Ru3 adsorbed on single-layer 1T-PtSe$_2$ was studied in r2SCAN+rVV10 (remark: this method missed its lab check; reactions weren't searched for, so a lower one may exist), where its energy of the surface-bond-breaking configuration relative to the lowest-energy intact configuration equals -3.39 eV.
Within r2SCAN+rVV10, NbCl5 adsorbed on β-Si3N4(0001) with 6.0 NH2 and 6.0 NH per nm² (coverage 0.67 per nm², intact) (remark: not checked against measurements) is found to have a binding energy to the surface (negative if bound) of -1.45 eV.
Within rev-vdW-DF2, the reaction Al(CH3CH(CH2)CH3)(Cp)* → Al(CH3CH(CH2)CH3)* + (Cp)* on Al-terminated RuAl(100) (remark: this method missed its lab check) is found to have a reaction barrier measured from the adsorbed reactant of 0.62 eV.
Within PBEsol ΔSCF on r2SCAN geometries, the point defect $\mathrm{C_{O}}$ in monoclinic hafnium dioxide (P2$_1$/c) (charge -2, on the O site with 4 Hf at 2.14 to 2.25 Å, atom: O with 3 Hf at 1.99 to 2.17 Å, 2.6 Å from the defect) (remark: such values missed their lab check) is found to have an O 1s binding energy shift with respect to the corresponding site in the pristine bulk of -0.72 eV and an O 1s binding energy minus its site-averaged value in the defect-free lattice of -0.96 eV.